{"formula": "O vacancy with added N near the amorphous HfO₂/amorphous In₃GaZn₂O₈ interface", "case": "0.5 Å into the amorphous In3GaZn2O8 from interface 2", "xc": "r2SCAN meta-GGA", "remark": "one site in one model; the defect moves or rebonds away from this site; a lower structure may be missing; includes a wider rearrangement of the stack; not checked against measurements", "energy required to remove the N atom to a free neutral atom at fixed defect charge +2 [eV]": 1.48, "binding energy Eb referenced to an isolated N atom, positive for a bound state, for the Fermi level at the valence band maximum of amorphous In₃GaZn₂O₈ [eV]": 1.77}
{"formula": "O vacancy with added N near the amorphous Al₂O₃/amorphous InGaZn₄O₇ interface", "case": "2.2 Å into the amorphous InGaZn4O7 from interface 1", "xc": "HSE06 hybrid DFT", "remark": "one site in one model; a lower structure may be missing; includes a wider rearrangement of the stack; not checked against measurements", "energy required to remove the N atom to a free neutral atom at fixed defect charge +2 [eV]": 3.01, "binding energy of N relative to a free N atom (positive if bound), Fermi level at midgap of amorphous InGaZn₄O₇ [eV]": 3.01}
{"formula": "O vacancy with added N near the amorphous Al₂O₃/amorphous InGaZnO₄ interface", "case": "2.4 Å into the amorphous InGaZnO4 from interface 1", "xc": "HISS", "remark": "one site in one model; a nearby site is lower; a lower state of another sort isn't counted; a lower structure may be missing; includes a wider rearrangement of the stack; its depth differs with its charge; not checked against measurements", "binding energy Eb referenced to an isolated N atom, positive for a bound state, for the Fermi level at the valence band maximum of amorphous InGaZnO₄ [eV]": 4.84, "binding energy of N relative to a free N atom (positive if bound), Fermi level at midgap of amorphous InGaZnO₄ [eV]": 3.06}
{"formula": "an O vacancy with added N near the interface of amorphous SiO2 on amorphous InGaZnO4", "case": "1.2 Å into the amorphous InGaZnO4 from interface 2", "xc": "HSE06 hybrid DFT", "remark": "one site in one model; includes a wider rearrangement of the stack; not checked against measurements", "energy required to remove the N atom to a free neutral atom at fixed defect charge +1 [eV]": 2.93}